Calculated properties

DFT-LDA predicts that MnCoPdNi (Pmm2, orthorhombic) has a magnetic moment per atom of 1.52 Bohr magnetons per atom.

GGA-PBEsol gives RhCo2 (C2/m) (-2% uniaxial strain along [010]) a magnetic moment per atom of 1.21 Bohr magnetons per atom.

AM05 predicts that MnAu2 (I4/mmm, tetragonal) (pressure: 10 GPa) has a magnetic moment per atom of 1.32 Bohr magnetons per atom. When MnAu2 (tetragonal, I4/mmm) at ambient pressure is measured, the saturation moment per atom is 1.13 μB (in a saturating field, field-induced ferromagnetic state, fields up to 300 kOe, pulsed-field magnetization).

GGA-PBEsol gives Ca2RuTaO6 (P4/mmm, tetragonal) a magnetic moment per atom of 0.10 Bohr magnetons per atom.

GGA-PBEsol gives CrTiN2 (P4/mmm, tetragonal) (+1.2% strain applied along the [001] axis) a magnetic moment per atom of 0.60 Bohr magnetons per atom.

SCAN gives Sr2RuNbO6 (P4/mmm, tetragonal) a magnetic moment per atom of 0.00 Bohr magnetons per atom.

GGA-PBEsol gives L12 Co3Pt (pressure: 20 GPa) a magnetic moment per atom of 1.30 Bohr magnetons per atom.

HSE predicts that Cu2Sc3GaO8 (R-3m) (-3% biaxial strain in the (11-20) plane) has a magnetic moment per atom of 0.14 Bohr magnetons per atom.